DFT results

rhombohedral F6MgPt (space group R-3) by DD-r²SCANH with spin-orbit coupling → excess of the smallest direct bandgap over the fundamental bandgap at the DD-r2SCANH level 0.02 eV
monoclinic lithium hafnate (space group C2/c) by DD-r²SCANH with spin-orbit coupling → excess of the smallest direct bandgap over the fundamental bandgap at the DD-r2SCANH level 0.12 eV
α-NaAlO2 (space group R-3m) by DD-r²SCANH → excess of the smallest direct bandgap over the fundamental bandgap at the DD-r2SCANH level 0.00 eV
cubic perovskite cesium calcium chloride by DD-r²SCANH with spin-orbit coupling → excess of the smallest direct bandgap over the fundamental bandgap at the DD-r2SCANH level 0.18 eV
2H-tungsten disulphide (space group P63/mmc) by DD-r²SCANH with spin-orbit coupling → excess of the smallest direct bandgap over the fundamental bandgap at the DD-r2SCANH level 0.22 eV
monoclinic CuLaSe2 (space group P21/c) by DD-r²SCANH with spin-orbit coupling → excess of the smallest direct bandgap over the fundamental bandgap at the DD-r2SCANH level 0.00 eV
CsBi2F7 (space group Pmmn) by DD-r²SCANH with spin-orbit coupling → excess of the smallest direct bandgap over the fundamental bandgap at the DD-r2SCANH level 0.00 eV
PbBrF (space group P4/nmm) by DD-r²SCANH with spin-orbit coupling → excess of the smallest direct bandgap over the fundamental bandgap at the DD-r2SCANH level 0.00 eV
monoclinic Au3Mg2O6Pa (space group C2/m) by DD-r²SCANH with spin-orbit coupling → excess of the smallest direct bandgap over the fundamental bandgap at the DD-r2SCANH level 0.00 eV
wolframite-type GaTaO4 (space group P2/c) by DD-r²SCANH with spin-orbit coupling → excess of the smallest direct bandgap over the fundamental bandgap at the DD-r2SCANH level 0.20 eV
tetragonal ordered Sr0.25Ca0.75O (space group I4/mmm) by DD-r²SCANH with spin-orbit coupling → excess of the smallest direct bandgap over the fundamental bandgap at the DD-r2SCANH level 0.00 eV
monoclinic KLiO2Zn (space group C2/m) by DD-r²SCANH with spin-orbit coupling → excess of the smallest direct bandgap over the fundamental bandgap at the DD-r2SCANH level 0.00 eV
monoclinic Cl2LuO2Sc (space group P2/m) by DD-r²SCANH with spin-orbit coupling → excess of the smallest direct bandgap over the fundamental bandgap at the DD-r2SCANH level 0.27 eV
monoclinic CaCdLi4O4 (space group P2/m) by DD-r²SCANH with spin-orbit coupling → excess of the smallest direct bandgap over the fundamental bandgap at the DD-r2SCANH level 0.20 eV
monoclinic zirconium pyroarsenate (space group P21) by DD-r²SCANH with spin-orbit coupling → excess of the smallest direct bandgap over the fundamental bandgap at the DD-r2SCANH level 0.10 eV
YWO4Br (space group C2/m) by DD-r²SCANH with spin-orbit coupling → excess of the smallest direct bandgap over the fundamental bandgap at the DD-r2SCANH level 0.37 eV
rhombohedral scandium aluminate (space group R3c) by DD-r²SCANH → excess of the smallest direct bandgap over the fundamental bandgap at the DD-r2SCANH level 0.17 eV
Hf(HPO3)2 (space group P-3) by DD-r²SCANH with spin-orbit coupling → excess of the smallest direct bandgap over the fundamental bandgap at the DD-r2SCANH level 0.07 eV
orthorhombic F5SbSr (space group Pbcm) by DD-r²SCANH with spin-orbit coupling → excess of the smallest direct bandgap over the fundamental bandgap at the DD-r2SCANH level 0.21 eV
YOCl (space group R-3m) by DD-r²SCANH with spin-orbit coupling → excess of the smallest direct bandgap over the fundamental bandgap at the DD-r2SCANH level 0.47 eV
davemaoite (calcium metasilicate) (space group Pm-3m) by DD-r²SCANH → excess of the smallest direct bandgap over the fundamental bandgap at the DD-r2SCANH level 1.09 eV
high-temperature monoclinic bismuth(III) phosphate by DD-r²SCANH with spin-orbit coupling → excess of the smallest direct bandgap over the fundamental bandgap at the DD-r2SCANH level 0.13 eV
tetragonal Be4N4Sr3Te (space group P4/nbm) by DD-r²SCANH with spin-orbit coupling → excess of the smallest direct bandgap over the fundamental bandgap at the DD-r2SCANH level 0.07 eV
Pb2CdI6 (space group P-31m) by DD-r²SCANH with spin-orbit coupling → excess of the smallest direct bandgap over the fundamental bandgap at the DD-r2SCANH level 0.00 eV
monoclinic F8PdSn (space group C2/m) by DD-r²SCANH with spin-orbit coupling → excess of the smallest direct bandgap over the fundamental bandgap at the DD-r2SCANH level 0.14 eV
monoclinic CdI (space group C2/m) by DD-r²SCANH with spin-orbit coupling → excess of the smallest direct bandgap over the fundamental bandgap at the DD-r2SCANH level 0.09 eV
rhombohedral AgAtO2Sr2 (space group R-3m) by DD-r²SCANH with spin-orbit coupling → excess of the smallest direct bandgap over the fundamental bandgap at the DD-r2SCANH level 0.02 eV
cubic Cu3LiSe4Ti (space group P-43m) by DD-r²SCANH with spin-orbit coupling → excess of the smallest direct bandgap over the fundamental bandgap at the DD-r2SCANH level 0.48 eV
matlockite-type strontium fluorobromide (space group P4/nmm) by DD-r²SCANH with spin-orbit coupling → excess of the smallest direct bandgap over the fundamental bandgap at the DD-r2SCANH level 0.00 eV
orthorhombic CsLaO4Ti (space group Pnma) by DD-r²SCANH with spin-orbit coupling → excess of the smallest direct bandgap over the fundamental bandgap at the DD-r2SCANH level 0.01 eV
trigonal Al2Mg2O5 (space group P-3m1) by DD-r²SCANH → excess of the smallest direct bandgap over the fundamental bandgap at the DD-r2SCANH level 0.00 eV
monoclinic Hg2Mo2O7 (space group P2/c) by DD-r²SCANH with spin-orbit coupling → excess of the smallest direct bandgap over the fundamental bandgap at the DD-r2SCANH level 0.20 eV